{"formula": "Al6Re", "sg": "Cmcm", "case": "Re-rich by 0.2 at.%", "xc": "PBEsol + dilute-defect thermodynamics", "remark": "the same calculation in r2SCAN missed its lab check on diffusion in compounds; a lower path may exist; may depend on the cell's size", "effective activation energy at 300 °C of diffusion by the divacancy, formation plus migration (along c) [eV]": 6.02}